Computed values

## a-InGaZnO₄ (cooling rate 270 K/ps), O atom (bonded to 1 In, 1 Ga and 1 Zn; 3.44 Å from the defect) at an O vacancy (charge +2; the missing O was bonded to 3 In and 1 Zn; nearest metals In at 1.8 Å, Zn at 2.2 Å, In at 2.4 Å, In at 2.6 Å and Zn at 3.3 Å)
LAK on r2SCAN geometries results
remark: such values missed their lab check; a learned potential made the glass; includes a lasting rearrangement of the glass
C_Q(¹⁷O): 4.81 MHz